Computed values

| Compound | System | Theory | Remark | ⁷¹Ga quadrupolar coupling constant C_Q [MHz] |
|---|---|---|---|---|
| amorphous In-Ga-Zn oxide (In:Ga:Zn = 2:1:1) | Ga atom (bonded to 5 O; 3.80 Å from the defect) at interstitial H (charge -1; as a hydroxyl; nearest metals Ga at 2.4 Å, In at 2.7 Å, In at 2.9 Å, Zn at 2.9 Å and In at 3.1 Å) | HSE06 on r2SCAN geometries | such values missed their lab check; a learned potential made the glass; the structure isn't a minimum in HSE06; it may ionize in a larger cell; metals trap two of the electrons, and in HSE06 such forms are almost never as stable as charge +1; includes a lasting rearrangement of the glass | 23.4 |